CHC adlayer on the Al-terminated Al3Ta (110) facet, cell cross-section 1.4 nm^2 by rev-vdW-DF2 (remark: not checked against measurements; the surface itself rearranges; lies above a mixture of thinner and denser layers in rev-vdW-DF2) => mean formation energy per adsorbate at 5.7 per nm², against CH4(g) and H2(g) 3.21 eV
gas-phase abstraction pathway from ReF6 + H to ReF5 + HF by PW6B95-D3(BJ)//ωB97X-D3(BJ) (remark: the same calculation in ωB97M-V missed its lab check on transition metals' reaction enthalpies; strong spin-orbit coupling is left out) => ΔHr(T = 298 K) -187.7 kJ/mol
aqueous [NbO(H2PO4)(OH)2(H2O)2] complex, distorted octahedral, singlet, ligand bound by 1 phosphoryl O, protonated at phosphoryl O ×2; ligand, in any protonation state: phosphate by ωB97M-V/SMD//B3LYP-D4 with no outer waters => Wiberg bond order from Nb to the ligand's phosphoryl O 0.48, Wiberg bond index (WBI) of the Nb–oxo bond 1.86, minimum Nb–OH Wiberg bond order 0.80, Nb–OH Wiberg bond order (highest value) 0.91, lowest Nb–OH2 Wiberg bond index 0.17, maximum niobium–water bond order (Wiberg) 0.30
a-Si3N4 (F: 4.3 nm⁻², NH: 4.3 nm⁻²), reaction RuO4 → RuO4* (with its Ru=O added across a bond of the surface's Si, which opens), 1.16 nm² slab cell, gas phase at 10 Pa by transition-state theory on optB88-vdW//r2SCAN+rVV10 (remark: r2SCAN+rVV10 missed its lab check on sticking probabilities; its edge-sharing tetrahedra may be unusually reactive; one patch of a glass that a learned potential made; the product can fall back, so it assumes a further step that takes 1 s; the slab has a lower form; with estimated vibrations) => log10 of the site-normalised net rate (s⁻¹) at 150 °C, parallel reactions not considered -11.5, log10 of the site-normalised net rate (s⁻¹) at 250 °C, parallel reactions not considered -11.8, log10 of the site-normalised net rate (s⁻¹) at 350 °C, parallel reactions not considered -12.1, log10 of the site-normalised net rate (s⁻¹) at 450 °C, parallel reactions not considered -12.2
dimerized (100) face of Si0.5Ge0.5 (2×1 reconstruction, every dimer atom singly H-terminated), reaction Si-H* + aniline → Si-NHPh* + H2, simulation cell cross-section 1.22 nm² by optB88-vdW//r2SCAN+rVV10 (remark: not checked against measurements; one random arrangement of the alloy) => energy change of reaction from isolated reactants to adsorbed products -0.65 eV, reaction energy including product desorption, relative to the separated reactants -0.57 eV, product desorption energy 0.08 eV
tungsten cluster containing 2 atoms, supported on rhodium(111), lowest-energy 2D structure, lying flat by PBEsol => shortest W-W internuclear distance in the cluster 2.64 Å, shortest distance to a surface Rh atom 2.27 Å, qB(cluster) 1.13 e, net spin magnetization of the cluster by Hirshfeld partitioning 0.0 μ_B, E_adh (vs. isolated cluster at its as-adsorbed geometry, positive if bound) 11.01 eV
monoclinic hafnia [P2_1/c, No. 14], Te_O, on O bonded to 4 Hf at 2.20 Å on average, magnetization 1 μB per cell at charge +5 and 0 μB per cell at charge +4, not the lowest-energy form at charge +5 by HSE06 (remark: it has rearranged away from the named sites; one charge is never the lowest (negative U); an unsure charge correction; the host also self-traps holes; such energies were too low in their lab check) => vertical hole photoionization energy of the defect in charge state +5 1.81 eV
gaseous SnCl3(OMe2), name: trichloro(dimethyl ether)tin by ωB97M-V//ωB97X-D3(BJ) (remark: not checked against measurements) => adiabatic EA (anion relaxes to weakly associated fragments) 3.89 eV